| Compound | Symmetry | Functional | Result |
|---|---|---|---|
| intermetallic Ta$_{4}$W$_{3}$ | I4/mmm | GGA-PBEsol | DOS near E$_{F}$ (about ±0.2 eV) 0.861 states/eV per atom; isotropic shear modulus μ (Hill approximation) 70.89 GPa; VRH-averaged elastic modulus E 194.4 GPa; second-order elastic constant C$_{11}$ 359.8 GPa; second-order elastic constant C$_{12}$ 201.7 GPa; second-order elastic constant C$_{13}$ 196.0 GPa |
| ordered Ta$_{0.5}$Nb$_{0.5}$Mo | Fm-3m | r²SCAN | volume per atom 17 Å³/atom |
| intermetallic BaRh$_{2}$Cu$_{3}$ | P6/mmm | GGA-PBEsol | heat of formation 0.0 eV per atom |
| H$_{2}$AlI$_{5}$ | P1 | rVV10 | calculated E$_{g}$^dir 2.910 eV |